Simulation summary

## In3GaTe4, 2D slab
LDA results
CBM effective mass: 0.15 m0

## Sc3Cu2Zn (P4/mmm)
PET-OMAD-S (machine-learned potential) results
elastic constant C44: 57.08 GPa
Poisson's ratio (Hill): 0.287
polycrystalline longitudinal sound velocity: 5.151 km s⁻¹
transverse wave speed c_T in a polycrystalline solid: 2.813 km s⁻¹
Debye temperature from elastic constants: 363.2 K